Al(C2H5)2(dmap) adsorbed on Al-terminated Ni2Al3(10-11), dmap: 1-dimethylamino-2-propoxide / rev-vdW-DF2 / C–O bond distance in the adsorbate: 1.44 Å / largest C-N bond length inside the adsorbate: 1.49 Å